hydroxylated α-cristobalite SiO2(101) (single silanols, 4.9 OH/nm²), surface O atom (bonded to Si, and to Si of the adsorbate; 0.1 Å above the adsorbate-free surface's top heavy atom) beside the adsorbed product of the step O-SiH(NMe2)2* + H2O → O-SiH(NMe2)(OH)* + HNMe2 (earlier: SiH(NMe2)3 binds at O-H and loses NMe2 as HNMe2), adsorption density 0.61 nm⁻²; r2SCAN on r2SCAN+rVV10 geometries (remark: the product may have lower forms); O Bader charge (ground state) -1.63 e; final-state partial charge on O from Bader analysis, including the charge of the core hole -0.91 e
hydroxylated α-Al2O3(0001), with 15.3 bridging OH per nm², surface O atom (bonded to 2 Al, and to Al of the adsorbate; accepting an H bond from O; level with the adsorbate-free surface's top heavy atom) beside the adsorbed product of the step O-AlMe2* + O3 → O-AlMe(CH2-OOOH)* (earlier: AlMe3 monomer binds at O-H and loses Me as CH4), coverage 0.73 per nm²; r2SCAN on r2SCAN+rVV10 geometries (remark: the product may have lower forms); O Bader charge (ground state) -1.64 e; final-state partial charge on O from Bader analysis, including the charge of the core hole -0.93 e
InGaZnO4 (P2/m), substitutional silicon impurity at the gallium site adjacent to a missing gallium atom, Ga and Zn ordered in rows, charge -2, atom: O with 1 Si at 1.60 Å and 2 Zn at 1.95 to 2.15 Å, 1.6 Å from the defect; DFT-r2SCAN; net Bader charge on O in the ground state -1.50 e; shift in the QTAIM atomic charge of O from its value in the defect-free crystal -0.20 e
ordered Hf0.5Zr0.5O2 (Pc), nitrogen interstitial defect, +3 charge state, polar o-phase, Hf and Zr ordered on alternate (001) planes; DFT-r2SCAN; mean Bader charge per atom for 3 O atoms lying 1.4 Å from the defect center -0.86 e; net atomic charge from Bader analysis for one Hf atom 2.3 Å from the center of the defect 2.64 e; net atomic charge from Bader analysis for one Hf atom 2.4 Å from the center of the defect 2.60 e; mean Bader charge per atom for 2 O atoms lying 2.5 Å from the defect center -1.33 e; net atomic charge from Bader analysis for one O atom 2.9 Å from the center of the defect -1.31 e; net atomic charge from Bader analysis for one Zr atom 2.9 Å from the center of the defect 2.68 e
bixbyite In2O3 (Ia-3), substitutional hafnium impurity at the indium site, In site (6 × O, 2.13–2.23 Å), q = +1; DFT-r2SCAN; mean Bader charge per atom for 4 O atoms lying 2.1 Å from the defect center -1.31 e; mean Bader charge per atom for 2 O atoms lying 2.2 Å from the defect center -1.32 e; mean Bader charge per atom for 6 In atoms lying 3.4 Å from the defect center 1.93 e; mean Bader charge per atom for 2 O atoms lying 3.8 Å from the defect center -1.28 e; net atomic charge from Bader analysis for one In atom 3.9 Å from the center of the defect 1.94 e
a-Si3N4 with 4.3 NH2/nm² and 4.3 NH/nm², O atom (bonded to 2 O) of intact adsorbed O3, adsorption density 0.86 nm⁻²; r2SCAN on r2SCAN+rVV10 geometries (remark: one small patch, and a learned potential made the glass; the surface is metastable, as it has a lower form; at best metastable, as a reacted form is lower; less sure, as electrons probably drifted into a level that the hole pulls down); final-state partial charge on O from Bader analysis, including the charge of the core hole -0.01 e; Bader electron gain ΔN of the adsorbate in response to core ionization (overestimates the transferred charge) 0.53
hydroxylated monoclinic HfO2(-111), with 2.3 terminal OH and 2.3 bridging OH per nm², surface O atom (bonded to 2 Hf, and to Hf of the adsorbate; 0.6 Å below the adsorbate-free surface's top heavy atom) beside the adsorbed product of the step O-H* + HfCl4 → O-HfCl3* + HCl, coverage 0.76 per nm²; r2SCAN on r2SCAN+rVV10 geometries (remark: the product may have lower forms); O Bader charge (ground state) -1.27 e; final-state partial charge on O from Bader analysis, including the charge of the core hole -0.78 e
monoclinic ZrO2 (P21/c), As on O's site, charge +1, on the O site with 3 Zr at 2.05 to 2.16 Å; DFT-r2SCAN; net atomic charge from Bader analysis for one O atom 2.2 Å from the center of the defect -1.27 e; mean Bader charge per atom for 2 Zr atoms lying 2.4 Å from the defect center 2.49 e; net atomic charge from Bader analysis for one Zr atom 2.5 Å from the center of the defect 2.58 e; O QTAIM charge (single atom, 2.7 Å from the defect centre, lower-valued of 2 site types there) -1.37 e; mean net Bader charge of 2 oxygen atoms located 2.7 Å from the center of the defect (algebraically higher of 2 site types there) -1.30 e; net atomic charge from Bader analysis for one O atom 2.8 Å from the center of the defect -1.32 e